With r2SCAN meta-GGA, we obtain for Ge1 In1 Pt5 (space group P4/mmm, tetragonal) an a-axis length of 3.991 Å and a cell length c of 7.182 Å.

Calculations on vanadium-site tungsten (site 1 of 4) in Ca1 O10 V4 (space group Pm, monoclinic) (1-in-8 replacement) with r2SCAN meta-GGA yield an a-axis length of 4.661 Å, a lattice constant b of 3.629 Å, a cell length c of 11.43 Å, an average distance from the dopant site to its nearest neighbor of 1.697 Å and an atomic volume change ΔΩ/Ω0 of 0.529 %.

Calculations on ordered Mg₀.₂₅Hg₀.₇₅Se₀.₂₅Te₀.₇₅ (space group R3m, rhombohedral) with r2SCAN meta-GGA yield an a-axis length of 4.571 Å and a cell length c of 44.51 Å.

Calculations on Pd substituting for Mo in A15 Mo3Al (space group Pm-3n) (1 in 24) with r2SCAN meta-GGA yield an a-axis length of 4.948 Å, a ⟨dNN⟩ (dopant site, 14-fold coordination) of 2.894 Å and an atomic volume change ΔΩ/Ω0 of 0.140 %.

With r2SCAN meta-GGA, we obtain for Ag2 Ca4 Sr1 (space group P2₁/m, monoclinic) an a-axis length of 8.418 Å, a lattice constant b of 6.901 Å and a cell length c of 8.970 Å.

With r2SCAN meta-GGA, we obtain for cobalt-site nickel in Co1 P2 W1 (space group P6₃/mmc, hexagonal) (1-in-8 replacement) an a-axis length of 3.294 Å, a cell length c of 11.16 Å, a ⟨dNN⟩ (dopant site, 6-fold coordination) of 2.282 Å and an atomic volume change ΔΩ/Ω0 of 0.294 %.

Calculations on B8 MgTe with HSE06 hybrid DFT yield an a-axis length of 4.197 Å and a cell length c of 6.838 Å.

With r2SCAN meta-GGA, we obtain for La6As2SeS3 (space group C2/m) an a-axis length of 18.56 Å, a lattice constant b of 4.269 Å and a cell length c of 8.526 Å.

Calculations on silicon-site rhodium in Co2 Hf1 Si2 (space group I4/mmm, tetragonal) (1-in-10 replacement) with r2SCAN meta-GGA yield an a-axis length of 3.716 Å, a cell length c of 9.624 Å, a ⟨dNN⟩ (dopant site, 5-fold coordination) of 2.382 Å and an atomic volume change ΔΩ/Ω0 of 1.674 %.

With r2SCAN meta-GGA, we obtain for Ta5Al (space group P2/m) an a-axis length of 4.519 Å, a lattice constant b of 3.449 Å, a cell length c of 7.169 Å, a density ρ of 14.59 g cm⁻³, a mean NN distance of 2.816 Å and an average distance from Al to its 14 nearest neighbors of 3.024 Å.

With DFT (PBEsol), we obtain for Al1 In1 O3 (space group R3, rhombohedral) an a-axis length of 5.090 Å and a cell length c of 14.94 Å.

Calculations on molybdenum-site cadmium in Chevrel-phase Mo₃Se₄ (1-in-12 replacement) with r2SCAN meta-GGA yield an a-axis length of 9.860 Å, a cell length c of 11.24 Å and a ⟨dNN⟩ (dopant site, 9-fold coordination) of 2.879 Å.

Calculations on MgTi2Rh3 (space group P4/mmm) with r2SCAN meta-GGA yield an a-axis length of 3.109 Å and a cell length c of 9.202 Å.

With r2SCAN meta-GGA, we obtain for S substituting for At in AgIn2Po3At (space group P1) (1 in 4) an a-axis length of 4.496 Å, a lattice constant b of 7.894 Å, a cell length c of 8.067 Å, a ⟨dNN⟩ (dopant site, 2-fold coordination) of 2.378 Å and an atomic volume change ΔΩ/Ω0 of -3.879 %.

Calculations on oxygen-site selenium (6-fold site) in Li7 O6 Ta1 (space group R3, rhombohedral) (1-in-24 replacement) with HSE06 hybrid DFT yield an a-axis length of 5.556 Å, a cell length c of 14.73 Å, a ⟨dNN⟩ (dopant site, 6-fold coordination) of 2.382 Å and an atomic volume change ΔΩ/Ω0 of 4.368 %.

Calculations on cadmium-site bismuth in cadmoselite (CdSe) (1-in-18 replacement) with r2SCAN meta-GGA yield an a-axis length of 4.359 Å, a cell length c of 7.163 Å and an atomic volume change ΔΩ/Ω0 of 2.075 %.

With r2SCAN meta-GGA, we obtain for palladium-site platinum in Ba1 Pd1 Zn2 (space group Cmcm, orthorhombic) (1-in-8 replacement) an a-axis length of 4.206 Å, a lattice constant b of 11.60 Å, a cell length c of 7.676 Å, a ⟨dNN⟩ (dopant site, 6-fold coordination) of 2.600 Å and an atomic volume change ΔΩ/Ω0 of -0.047 %.

With r2SCAN meta-GGA, we obtain for Sb substituting for Rh in TiRh3 (space group Pm-3m) (1 in 24) an a-axis length of 3.839 Å, a ⟨dNN⟩ (dopant site, 12-fold coordination) of 2.785 Å and an atomic volume change ΔΩ/Ω0 of 1.431 %.

Calculations on Mo2 Re1 Se6 (space group Cm, monoclinic) with r2SCAN+D3(BJ) yield an a-axis length of 17.32 Å, a lattice constant b of 3.291 Å, a cell length c of 6.718 Å, a density ρ of 7.705 g cm⁻³, a mean NN distance of 2.501 Å and a lattice angle β of the conventional cell of 106.5 °.

Calculations on a two-dimensional (2D) nanosheet of Pt1 S1 Se1 with r2SCAN meta-GGA yield an a-axis length of 3.620 Å and a distance between the outermost atomic planes of 2.562 Å.

With r2SCAN meta-GGA, we obtain for Al substituting for Ni (site 1 of 2) in Cs4CdNi3F12 (space group R-3m) (1 in 6) an a-axis length of 6.237 Å, a cell length c of 30.00 Å, a ⟨dNN⟩ (dopant site, 6-fold coordination) of 1.816 Å and an atomic volume change ΔΩ/Ω0 of 1.288 %.

With r2SCAN meta-GGA, we obtain for Al6 Nb1 Ti1 (space group C2/m, monoclinic) an a-axis length of 9.397 Å, a lattice constant b of 3.822 Å, a cell length c of 7.649 Å, a density ρ of 4.008 g cm⁻³, a mean NN distance of 2.699 Å and a lattice angle β of the conventional cell of 114.1 °.

With r2SCAN meta-GGA, we obtain for ordered Sn₀.₅Si₃.₅C (space group Cm, monoclinic) an a-axis length of 11.99 Å, a lattice constant b of 3.625 Å and a cell length c of 8.908 Å.

With r2SCAN meta-GGA, we obtain for cobalt-site zinc in Ba1 Co2 Ge2 (space group I4/mmm, tetragonal) (with 25% zinc) an a-axis length of 4.155 Å, a cell length c of 11.95 Å, a ⟨dNN⟩ (dopant site, 4-fold coordination) of 2.494 Å and an atomic volume change ΔΩ/Ω0 of 5.351 %.